DFT (PBEsol) run on tetragonal Sr2AgZn in P4/mmm, V(Zn)^0 center, 32-atom cell, from the pure elements finished: formation energy = 0.48 eV